Compound  Case  Method  Remark  Minimum K–Ru interatomic distance in charge state -1 [Å]
B20 RuSi  K_i defect  HSE06  the guest may have taken a host atom's site; this charge state isn't settled  2.50